First-principles data

| compound | symmetry | case | theory | remark | result |
|---|---|---|---|---|---|
| Pt4AgTiCu4 | Pmmm | at 20 GPa | DFT (r2SCAN) | - | longest Pt–neighbour distance in the first coordination sphere 2.806 Å; ΔV/V_0 -8.069 % |
| Fe2Pd4CuPt | Cmmm | - | DFT (r2SCAN) | - | longest Pt–neighbour distance in the first coordination sphere 2.759 Å |
| RhPt5 | C2/m | +1.2% uniaxial strain along [100] | DFT (r2SCAN) | - | longest Pt–neighbour distance in the first coordination sphere 2.817 Å; average lateral strain -0.455 % |
| CoPt2Ni | P2/m | (001) in-plane biaxial strain of -1.2% | DFT (r2SCAN) | - | longest Pt–neighbour distance in the first coordination sphere 2.703 Å; strain along the (001) plane normal 0.789 % |
| VCrPt4 | Pmmm | +1.5% [010] uniaxial strain | DFT (r2SCAN) | doubtful | longest Pt–neighbour distance in the first coordination sphere 2.827 Å; average lateral strain -0.571 % |
| MoPt2-type VPt2 | - | (001) in-plane biaxial strain of +2% | DFT (r2SCAN) | - | longest Pt–neighbour distance in the first coordination sphere 2.782 Å; strain along the (001) plane normal -1.636 % |
| TaVPt6 | Cmmm | +1.6% biaxial strain in the (001) plane | DFT (r2SCAN) | - | longest Pt–neighbour distance in the first coordination sphere 2.822 Å; strain along the (001) plane normal -1.053 % |
| CaPtGe | Imm2 | at 3 GPa | DFT (r2SCAN) | - | longest Pt–neighbour distance in the first coordination sphere 2.541 Å; ΔV/V_0 -2.935 % |
| orthorhombic PtSi | Pnma | (100) in-plane biaxial strain of +1.5% | DFT-PBEsol | - | longest Pt–neighbour distance in the first coordination sphere 2.945 Å; strain along the (100) plane normal -1.365 % |
| B19 VPt | Pmma | +4.5% [001] uniaxial strain | DFT (r2SCAN) | - | longest Pt–neighbour distance in the first coordination sphere 2.904 Å; average lateral strain -1.080 % |